Simulation summary

crystal, symmetry, system, functional, remark, result
(110)-oriented O6PbRa2Te surface, "Fm-3m, No. 225", thickness t = 6.2 Å, PBEsol, -, conduction band minimum below the vacuum level 2.9 eV
IrO6Ru2, -, "(0001) thin film, approximately 8 Å thick, {111} in cubic notation", PBEsol+SOC, -, vacuum work function 5.4 eV
(001)-oriented Mo3NZn2 surface, "P4_132, No. 213", thickness t = 10.1 Å, r2SCAN, -, avg. NN distance r_NN 2.209 Å; slab thickness between the outermost nuclei 9.257 Å; closest atom–atom distance 1.962 Å
PtAu7, Fm-3m, "neutral Au interstitial, 32-atom cell, Pt-rich", PET-OMat-S (machine-learned potential), -, defect formation enthalpy ΔH_f 3.6 eV
(11-20)-oriented CdCl6KSb surface, "P312, No. 149", thickness t = 3.4 Å, r2SCAN, -, IP 6.9 eV
ScInTe3, Cmc21, "sheet, 2 layers", HSE06, -, computed lowest direct bandgap 1.390 eV; directionally averaged hole effective mass (harmonic mean) 0.233 m_e
Co3Ni, "P6_3/mmc, No. 194", "neutral missing nickel atom, calculated in a cell of 24 atoms", r2SCAN, -, average outward relaxation of the first-neighbor shell around the defect -0.029 Å; greatest distance moved by any host atom 0.039 Å
Au2Hg3Y2, "C2/m, No. 12", -, HSE12, -, mean density of states in a window of roughly ±0.4 eV centred on E_F 0.430 states/eV per atom
Al5Co2PtRu2, "P4mm, No. 99", "neutral missing aluminum atom (site 1 of 5), calculated in a cell of 40 atoms", r²SCAN+rVV10, -, mean density of states in a window of roughly ±0.4 eV centred on E_F 0.467 states/eV per atom; spin polarization near the Fermi level 0.81 %; largest on-site spin moment 0.509 μ_B
(100)-oriented Co2Ge2Y surface, "P4/nmm, No. 129", thickness t = 4.0 Å, r2SCAN, -, avg. NN distance r_NN 2.408 Å; slab thickness between the outermost nuclei 2.345 Å; closest atom–atom distance 2.317 Å
(100)-oriented Cu2O3Zn surface, "Pmmn, No. 59", thickness t = 7.8 Å, HSE06, -, conduction band minimum below the vacuum level 4.6 eV
Ir4CuAlGa2, Amm2, -, HSE06, -, formation energy -0.6 eV per atom
CaCuPdZn, "R3m, No. 160", "strontium-for-calcium substitution, substituted fraction x = 1/8", PBEsol, -, mean density of states in a window of roughly ±0.4 eV centred on E_F 0.415 states/eV per atom
AsGeRu2Sr, "I4mm, No. 107", -, r²SCAN+rVV10, -, volume 19 Å³/atom
Ge2NiPt3, "Pmc2_1, No. 26", -, r2SCAN, -, volume 15 Å³/atom
(110)-oriented BiGaPt2Zr2 surface, "I-42d, No. 122", thickness t = 6.7 Å, HSEsol+SOC, doubtful: it includes the strain energy of another functional's geometry, E_surf 1.8 J m-2